First-principles data

When a Co_{Cu} center in orthorhombic Cu3PSe2S2 in Pmn21 is calculated with r2SCAN, against HSE06's band edges, the EC − ED is 1.01 eV, the acceptor ionization energy is 1.51 eV and the min(ET − EV, EC − ET) for the deepest defect level is 0.56 eV.

We ran HSE06 on LiCaAs in F-43m and found that its calculated smallest direct gap is 2.42 eV, its calculated band gap with SOC is 1.61 eV, its crystal density is 3.27 g/cc and its energy relative to competing phases is 236 meV per atom.

We ran RPBE on a rhombohedral Dy2SeS(01-12) slab in R3m and found that its DFT-RPBE adsorption energy Ead of molecularly adsorbed N2 is -1.27 eV.

We ran r2SCAN on an orthorhombic InMoO4(010) slab in Cmmm and found that its ionization energy is 4.99 eV.